First-principles data

1. La5Pd2Al (I4/mcm, #140): r2SCAN La 5d PDOS per atom integrated over occupied states 2.2, occupied La 5d band center relative to the Fermi level -1.56 eV, La 4f PDOS per atom integrated over occupied states 0.1, occupied La 4f band center relative to the Fermi level -1.44 eV, Pd 4d PDOS per atom integrated over occupied states 9.2, occupied Pd 4d band center relative to the Fermi level -3.49 eV
2. KHoS2 (R-3m, #166): r2SCAN+rVV10 elastic shear modulus 33.4 GPa, Young's modulus E 82.2 GPa, Poisson ratio 0.23, crystal density 4.43 g/cc, bulk modulus −V(∂P/∂V) 50.8 GPa, universal anisotropy index A^U 0.53